Calculations on Ca4SrBa3Sb4 in No. 38 with PET-OMat-S (machine-learned potential) yield a bulk modulus of 29 GPa.

Calculations on Hf3TiCN3 in Pmmm with HSE06 hybrid DFT yield a lowest optical phonon at the zone centre (negative if imaginary) of 114.8 cm⁻¹.

With DFT (PBEsol), we obtain for MgCd2Zn3Se6 in P3m1 (on the lattice of MgCd2Zn3S6) a lowest optical phonon at the zone centre (negative if imaginary) of -26.01 cm⁻¹.

Calculations on AgRhPbS4 in Imma with DFT (PBEsol) yield a shear modulus (Hill average) of 29.29 GPa, a Young's modulus (Hill average) of 78.14 GPa, a Poisson's ratio (Hill average) of 0.334, a longitudinal speed of sound in a polycrystal of 4.328 km/s, a transverse speed of sound in a polycrystal of 2.161 km/s and an elastic Debye temperature of 263.1 K.

With PET-OMat-S (machine-learned potential), we obtain for PtTi6As2 in No. 189 an elastic constant C44 of 68.29 GPa, a Poisson's ratio (Hill average) of 0.321, a longitudinal speed of sound in a polycrystal of 5.469 km/s, a transverse speed of sound in a polycrystal of 2.811 km/s and an elastic Debye temperature of 367.9 K.

With MACE-MPA-0 (machine-learned potential), we obtain for YNi3Mn2 in P6/mmm a bulk modulus of 126 GPa.

With HSE06 hybrid DFT, we obtain for YSc4N5 in No. 71 a calculated band gap of 0.88 eV.

Calculations on BaAu3Ga in I4mm (on the lattice of BaAu3Si) with optB86b-vdW yield a density of states within about 0.2 eV of the Fermi level of 0.474 states/eV per atom.

With SCAN, we obtain for AlNiWTi in No. 216 a formation energy of -0.11 eV/atom.

With PBEsol on HSE06 bands + spin-orbit coupling, we obtain for Al2InScN4 in No. 166 (-3.6% biaxial strain in the (0001) plane) (remark: doubtful) a hole mobility at 300 K (mean over directions) of 78.04 cm²/(V s).

Calculations on Sn3Mn4Mg4Ge in No. 107 with HSE06 hybrid DFT yield a formation energy of -0.17 eV/atom.

With DFT (PBEsol), we obtain for ScLu2Li3Se6 in No. 162 an elastic constant C13 of 13.82 GPa, an elastic constant C33 of 84.83 GPa, an elastic constant C44 of 23.78 GPa, a Poisson's ratio (Hill average) of 0.219, a longitudinal speed of sound in a polycrystal of 3.870 km/s and a transverse speed of sound in a polycrystal of 2.322 km/s.

With r2SCAN meta-GGA, we obtain for SnAg2MgS4 in No. 111 a formation energy of -0.67 eV/atom.

Calculations on Sr2InSi in C2 with r2SCAN+SOC yield a calculated band gap of 0.00 eV.

Calculations on HfSnO3 in No. 160 (-3% biaxial strain in the (0001) plane) with r2SCAN meta-GGA yield an energy relative to the unstrained cell of 25.18 meV/atom and a mean in-plane stress, positive in tension of -9.501 GPa.

Calculations on Mo2CaO4 in No. 141 with r2SCANh yield a magnetic moment of 0.00 μB/atom.

With DFT (PBEsol), we obtain for ZnIr2Ge in No. 123 a resistivity at 300 K of 10.9 μΩ cm.

With HSE06 hybrid DFT, we obtain for Pt3Pd3La4Sr2 in No. 139 a calculated band gap of 0.00 eV.

With DFT (PBEsol), we obtain for ZnLiSeCl in No. 160 a lowest optical phonon at the zone centre (negative if imaginary) of 64.20 cm⁻¹, a mean lattice thermal conductivity at 300 K of 8.272 W/(m K), a lattice thermal conductivity across the c axis at 300 K of 10.33 W/(m K), a lattice thermal conductivity along the c axis at 300 K of 4.154 W/(m K), a mean lattice thermal conductivity at 300 K with a single isotope of each element of 8.575 W/(m K) and a mean electronic relative permittivity of 4.587.

With r2SCAN meta-GGA, we obtain for MgCd3SeTe3 in Amm2 a hole mass (harmonic mean over directions) of 0.288 m_e, a shear modulus (Hill average) of 14.12 GPa, a Young's modulus (Hill average) of 38.07 GPa, a highest zone-centre vibration of the computed cell of 265.2 cm⁻¹, a Poisson's ratio (Hill average) of 0.348 and a longitudinal speed of sound in a polycrystal of 3.431 km/s.

Calculations on Pb2Hg2TeSe3 in No. 42 with SCAN (remark: doubtful: it includes the strain energy of another functional's geometry) yield an energy of mixing from HgPbSe2 and HgPbTe2 in the P-4m2 structure of -0.604 meV/atom.

Calculations on Zr2S in No. 194 with GFN1-xTB (tight binding) yield a volume of 24.8 Å³/atom.

Calculations on TaNb3 in Cmcm (on the lattice of TaW3) with HSE06 hybrid DFT yield a calculated band gap of 0.00 eV.

Calculations on Sr2Ag4Ga2SnSi in C2 with HSE06 hybrid DFT yield a calculated band gap of 0.00 eV.